formula	system	functional	remark	net Bader charge of the germanium atom under attack [e]	Bader effective charge of the departing Ge atom [e]	atoms-in-molecules (AIM) net charge of the molecule's chlorine [e]	atoms-in-molecules (AIM) net charge of the transferred hydrogen [e]
amorphous GeSe	reaction Ge-Ge + HCl → Ge-Cl + H-Ge of one molecule with one Ge-Ge bond, at one 2.6 Å bond picked for a low transition state, with the attacked Ge bonded to 3 Se and 1 Ge, and the leaving Ge to 2 Se and 1 Ge at angles of 92° and 93° to the bond, with the molecule beside it, before it reacts	r²SCAN+rVV10	a learned potential made the glass	0.69	0.61	-0.48	0.33